Within PBEsol + SOC, Rh3Te8 (space group R-3) is found to have a ρ(300 K) of 68 uOhm cm.

Ca2Ni6P5 (space group I4/mmm) was studied in r²SCAN, where its ρ(300 K) equals 25 uOhm cm.

Ca2Pd2Ag (space group Immm) was studied in r²SCAN, where its ρ(300 K) equals 7 uOhm cm.

Within r²SCAN, Al3AuLa (space group I4mm) is found to have a ρ(300 K) of 15 uOhm cm.